Task: estimate the r²SCAN+rVV10 result for the etch step HCl(g) → Cl (on 1 Zr) + H (on 1 O) (HCl splitting its H-Cl bond, starting over Zr and O) on fluorinated monoclinic ZrO2(-111), with 18.0 F per nm² (lateral cell size: 1.33 nm²) (remark: not checked against measurements; a higher saddle may lie on the way; the saddle covers only a later part of the step; the saddle covers only part of the step; the surface is metastable, as it has a lower form).
Answer: backward activation energy Ea,b 0.07 eV

Q: What does HISS give for a Si dangling bond (backed by two Si and one Ge, a model of the Pb1 centre) near the interface of SiO₂ on Si₀.₇₅Ge₀.₂₅(001) with the in-plane lattice parameter of the Si₀.₇₅Ge₀.₂₅ fixed to that of Si (1.0 Å into the Si0.75Ge0.25 from interface 1, total charge +1, reaction: Si-H → bare Si + H in a nearby bond) (remark: one path at one site in one model; the same calculation in HSE06 missed its lab check)?
A: The energy of the transition state relative to the final state is 0.71 eV.